{"compound": "clean silicon (001) 2×1 surface with SB steps of the rebonded type", "system": "reaction SnH4(g) → SnH3* + H* (dissociative adsorption) at two neighbouring rebonded atoms at a step's foot (bare Si and bare Si), lateral cell area of 4.73 nm²", "method": "HSE06-D3(BJ)//r2SCAN+rVV10", "remark": "not checked against measurements; a structure isn't fully relaxed; the steps were kept buckled, though a level form with spins is lower in some methods", "reaction energy (from the separated reactants to the product) [eV]": -2.83}
{"compound": "Al(CH₃)₂(a) + MoO₂Cl₂(a) → Al(CH₃)₂Cl(a) + MoO₂Cl(a) on a Mo(321) surface", "method": "optB88-vdW//rev-vdW-DF2", "remark": "this method puts whole depositions too far uphill", "reaction energy (each species adsorbed separately) [eV]": -0.01}